First-principles data

Task: estimate the r2SCAN on HSE06 geometries result for substitutional Na on the In site in zinc-blende InP (charge -1, spin 1/2, about C3v symmetry, nucleus: P with 4 In at 2.56 Å, 3.86 Å from the atom with the most spin, mean of 3 alike).
Answer: ∫(ρ↑ − ρ↓) dV over the atom's Voronoi cell 0.051 electrons

Q: What does r2SCAN molecular dynamics give for the Te recoil in Sb2Te3 (tetradymite, 140-atom cell, T = 0 K, lattice relaxed with r2SCAN+rVV10, knock-on atom with 3 Sb neighbours, launched along [0.93 -1 0.07 0.06], 19° from pointing straight at a bonded neighbour, 1.0 Å miss distance from the Sb atom 2.8 Å ahead, one MD trajectory, recoil energy 18.8 eV)?
A: The PE at 78.15 fs, referenced to the perfect lattice is 7.30 eV, the PE at 116.8 fs, referenced to the perfect lattice is 9.21 eV, the PE at 176.03 fs, referenced to the perfect lattice is 9.68 eV, the PE at 263.9 fs, referenced to the perfect lattice is 11.27 eV, the PE at 391.4 fs, referenced to the perfect lattice is 9.90 eV and the PE at 586.4 fs, referenced to the perfect lattice is 8.21 eV.

Q: What does RPBE on rescaled r2SCAN geometries give for the Co-P complex formed by replacing two Cu atoms with one Co and one P in Cu (Fm-3m) (4.38 Å pair in a 108-site cell, parent sites 4.37 Å apart, 2 host atoms common to both first shells) (remark: the same calculation in r2SCAN missed its lab check on indium's pairs in Cu and Ag)?
A: The binding energy (positive for attraction) is 0.030 eV.

Q: What does r2SCAN ΔSCF on r2SCAN+rVV10 geometries give for an O atom (in C9H17N2O3Ti; bonded to C and O) of the adsorbed product of the step O-Ti(C5H5)(NMe2)2* + O3 → O-Ti(NMe2)2(C5H5O3)* (earlier: TiCp(NMe2)3 binds at O-H and loses NMe2 as HNMe2) on α-cristobalite SiO2(101) with 4.9 single silanols per nm² (coverage 0.61 per nm²) (remark: its lab check passed, but had no case like this; the product may have lower forms; less sure, as electrons probably drifted into a level that the hole pulls down)?
A: The O 1s BE (vs. E_vac of the adsorbate-free surface, one-point calibration to experiment) is 539.15 eV, the ΔE_B(O 1s) relative to the substrate line is 1.18 eV and the final-state relaxation term in BE(O 1s) − BE(substrate O 1s) is -0.63 eV.

Task: estimate the DD-PBE0 on HSE06 geometries result for substitutional La on the Zr site in m-ZrO2 (charge +2, spin 3/2, about C1 symmetry, nucleus: Zr with 7 O at 2.01 to 2.35 Å, 7.51 Å from the atom with the most spin) (remark: a lower, rearranged state exists).
Answer: C_Q(⁹¹Zr) -43.6 MHz and ∫(ρ↑ − ρ↓) dV over the atom's Voronoi cell -0.014 electrons

Q: What does PBEsol ΔSCF on r2SCAN geometries give for substitutional Ca on the La site complexed with substitutional Si on the Al site in rhombohedral LaAlO3 (charge 0, atom: Ca with 12 O at 2.49 to 2.88 Å, part of the defect) (remark: such values missed their lab check, which had only other elements)?
A: The Ca 2p XPS chemical shift vs. Ca on the La site (q = -1) is 0.11 eV.

Q: What does r2SCAN+rVV10 on rev-vdW-DF2 geometries give for an ordered monolayer of the phosphonic acid C10H6F17O3P (R-PO(OH)2 → RPO3H* + H*, R = 1H,1H,2H,2H-perfluorodecyl, H* on a surface anion) on pristine MgO(100) (Γ = 3.79 molecules nm⁻², 2/cell) (remark: this kind of calculation missed its lab check; such changes were mostly too negative; protons moved, so the layer isn't quite the equation's product; the molecules pull a cation off the surface, and may etch it)?
A: The work function shift ΔΦ on coating (vacuum-level step, excluding band bending) is 1.69 eV.

Q: What does PBEsol ΔSCF on r2SCAN+rVV10 geometries give for a Cl atom (bonded to Si of the surface; Cl-surface Si 2.11 Å) of reacted Cl2 (split into 2 × Cl (on Si)) on (2×1)-reconstructed Si0.5Ge0.5(100) with each dimer atom capped by a single Cl (θ = 0.82 nm⁻²) (remark: one random arrangement of the alloy; other products may be lower)?
A: The Cl 2p3/2 BE (vs. E_vac of the adsorbate-free surface, one-point calibration to experiment) is 204.63 eV.

Q: What does HSE06 give for an O atom (bonded to 1 O at 1.44 Å, 1 Ga at 1.92 Å and 1 In at 2.34 Å; 3.2 Å from the defect's centre; 2.3 Å into the amorphous InGaZnO4 from the interface) at a Ga vacancy with added H (charge 0; 1.3 Å into the amorphous InGaZnO4 from the interface) in a stack of amorphous SiO2 on amorphous InGaZnO4 (model 2) (remark: one small model of the interface; includes a wider rearrangement of the stack; atoms move off their sites)?
A: The IAO partial charge on O in the ground state is -0.43 e.

Q: What does r2SCAN+rVV10 give for the reaction Zn-O + H2 → Zn-H + H-O of one molecule with one Zn-O bond in amorphous InGaZnO4 (at one 2.06 Å bond picked as typical, with the attacked Zn bonded to 5 O, and the leaving O to 2 Zn and 2 In at angles of 84°, 115° and 138° to the bond, before the molecule comes) (remark: a learned potential made the glass)?
A: The Bader charge on the attacked Zn atom is 1.30 e and the QTAIM charge of the leaving O atom is -1.28 e.

Q: What does optB88-vdW//rev-vdW-DF2 give for H abstraction from HCOOH* forming HCOO* and H* on Ru(10-15) functionalized with 1.8 acac per nm² (1.69 nm² cell, acac: acetylacetonate) (remark: the same calculation in rev-vdW-DF2 missed its lab check on clean surfaces' barriers; the barrier may be far too high, as the path may not begin at the reactant's lowest pose)?
A: The E_TS − E_IS, with the adsorbed reactant as initial state is 0.44 eV and the activation barrier for the back reaction starting from separately adsorbed products is 1.63 eV.

Q: What does ωB97M-V/SMD//B3LYP-D4 with no outer waters give for the substitution equilibrium [Cr(H2O)6]³⁺ + I⁻ ⇄ [CrI(H2O)5]²⁺ + H2O in aqueous medium (remark: this method missed its lab check; the method's mean absolute error on like measurements is 9.3 log units)?
A: The log K for binding at 25 °C is 3.4 and the Δ_rG⦵(25 °C) is -19.6 kJ mol⁻¹.

Q: What does ωB97X-D3(BJ) give for gaseous Mo(PH3)⁻ (sextet, in loosely held pieces, anion of: (phosphine)molybdenum)?
A: The distance between the molybdenum and phosphorus atoms is 4.329 Å.

Q: What does PBEsol ΔSCF on r2SCAN+rVV10 geometries give for a surface Hf atom (bonded to 4 O and 2 F, and to Cl of the adsorbate; 0.9 Å below the adsorbate-free surface's top heavy atom) beside reacted SiCl4 (split into Cl3Si (on Hf and O) and Cl (on Hf)) on HfO2(001) (monoclinic, fluorinated, bridging F: 7.6 nm⁻²) (θ = 0.95 nm⁻²) (remark: its lab check passed, but had no case like this; one of several forms of this termination; the surface is metastable, as it has a lower form; other products may be lower; less sure for a transition metal in a compound)?
A: The ΔE_B(Hf 4f7/2) relative to the substrate line is 0.57 eV.

Q: What does rev-vdW-DF2 give for SiHI2 on CoSi2(111) with Si termination and an Co precoverage of 5.4 per nm² (cell cross-section 1.12 nm^2)?
A: The minimum bond length from adsorbed-species iodine to surface cobalt is 2.57 Å, the minimum bond length from adsorbed-species silicon to surface cobalt is 2.28 Å, the shortest adsorbate-surface Si-Si bond length is 2.77 Å, the minimum bond length from adsorbed-species hydrogen to surface cobalt is 1.65 Å, the longest iodine-silicon bond length in the adsorbate is 2.75 Å and the intra-adsorbate Si–H bond length is 1.67 Å.

Q: What does CCSD(T)//ωB97X-D3(BJ) give for the reaction Co(CO)(NO)(N2)(g) + e⁻ → Co(NO)(N2)⁻(g) + CO⁺(g) + e⁻ (remark: not checked against measurements; some of this molecule's thresholds have a large triples correction)?
A: The thermochemical threshold at 0 K is 14.34 eV.